cubic MoSi [P213, no. 198] | TPSS | density of states within about 0.2 eV of the Fermi energy 0.666 states/eV per atom
trigonal TiTaAl2 [P3m1, no. 156], +2.4% biaxial strain in the (0001) plane | DFT-PBEsol | calculated band gap E_g 0.00 eV
FeNiB2 [Amm2], -1.2% uniaxial strain along [010] | DFT (LDA) | cell volume per atom 7.5 Å3/atom
cubic LaPb3 [Pm-3m, no. 221], on the lattice of LaIn3 | DFT-PBEsol | bulk modulus B_0 90 GPa
hexagonal Cu2GaAlO4 [P-6m2, no. 187] | MACE-MPA-0 (machine-learned potential) | heat of formation -1.83 eV per atom
monoclinic InHgAsS3 [Cc, no. 9] | DFT-PBE | a-axis length 7.056 Å | b lattice parameter 11.73 Å | cell parameter along the c axis 8.226 Å | density 5.069 g cm⁻³ | average distance from each atom to its closest neighbor 2.430 Å | angle β between the conventional lattice vectors a and c 110.6 deg
sinoite (Si2N2O), at 15 GPa | DFT-PBE | lowest optical phonon frequency at Γ (imaginary shown as negative) 214.8 cm⁻¹ | average electronic part of the relative permittivity 3.530 | polarization-averaged long-wavelength refractive index 1.879; vs measured: Si2N2O (sinoite, Cmc21) at ambient pressure: refractive index = 1.85 (at 589 nm, greatest principal value)
monoclinic Cu2WS2Se2 [P2, no. 3], +4.5% uniaxial strain along [010], other dimensions held | GLLB-SC | calculated band gap E_g 1.71 eV